Calculated properties

Calculations on the hexagonal Nb-Ir-Co compound NbIrCo(10$\bar{1}$0) surface (P6$_{3}$/mmc) (d$_{slab}$ = 10.9 Å) with r2SCAN yield a mean density of states in a window of roughly ±0.2 eV centred on E$_{F}$ of 0.703 states/eV per atom.
Calculations on tetragonal neptunium (Np) (P4/nmm) with HSE06 yield a mean density of states in a window of roughly ±0.2 eV centred on E$_{F}$ of 1.119 states/eV per atom.
With MVS, we obtain for tetragonal Ta-Mo compound Ta$_{3}$Mo (I4/mmm) a mean density of states in a window of roughly ±0.2 eV centred on E$_{F}$ of 0.957 states/eV per atom.
With PBEsol, we obtain for the tetragonal Ir-Rh-Pt compound IrRh$_{2}$Pt(1 1 0) surface (P4/mmm) (d$_{slab}$ = 9.6 Å) a mean density of states in a window of roughly ±0.2 eV centred on E$_{F}$ of 1.402 states/eV per atom.
With HSE06, we obtain for the tetragonal barium iridium rhodium phosphide BaIrRhP$_{2}$(1 0 0) surface (I$\bar{4}$m2) (d$_{slab}$ = 5.9 Å) a mean density of states in a window of roughly ±0.2 eV centred on E$_{F}$ of 0.305 states/eV per atom.
With r2SCAN+SOC, we obtain for the orthorhombic Ti-Bi compound TiBi$_{2}$(1 0 0) surface (Fddd) (d$_{slab}$ = 7.2 Å) a mean density of states in a window of roughly ±0.2 eV centred on E$_{F}$ of 0.740 states/eV per atom.
Calculations on the (100) surface of Sr3BiS4 (I4/mmm) (15.0 Å film) with r2SCAN+SOC yield a mean density of states in a window of roughly ±0.2 eV centred on E$_{F}$ of 0.126 states/eV per atom.
With r2SCAN, we obtain for the tetragonal Au-Ag-Cu compound Au$_{5}$Ag$_{2}$Cu(1 0 0) surface (I4/mmm) (d$_{slab}$ = 8.0 Å) a mean density of states in a window of roughly ±0.2 eV centred on E$_{F}$ of 0.304 states/eV per atom.